Simulation summary

Formula	Symmetry	Case	Theory	Remark	0–0 transition energy for hole capture starting from charge state +1 [eV]	Relaxation energy E_rel (hole capture, initial charge +1) [eV]	Mean phonon energy Eph for capture of a hole by the +1 charge state [meV]	Lower limit of the Huang-Rhys parameter for hole capture at q = +1	Classical activation barrier to radiationless hole capture at a centre of charge +1 [eV]	Vertical emission energy for radiative hole capture by the +1 state [eV]
LaSeF	P6_3/mmc, hexagonal	selenium-site vacancy (V(Se))	r2SCAN with HSE06 band edges	further charges may be stable	2.30	0.78	22	35.1	0.74	1.52